Calculations on a freestanding MgO thin film with (100) surfaces and 7 cation layers derived from the Fm-3m rocksalt structure (3×3 lateral cell (79 Å²), no adsorbates, 1 substitutional Zn at Mg sites, dopants in the subsurface cation layer) with r2SCAN+rVV10 (remark: not checked against measurements) yield a mean CN_eff(Zn) of 6.0, an average nearest-neighbor bond length of Zn of 2.128 Å, an average net Bader charge per Zn atom of 1.27 e and a change in bond vectors far from the dopant atoms (mean) of 0.00 Å.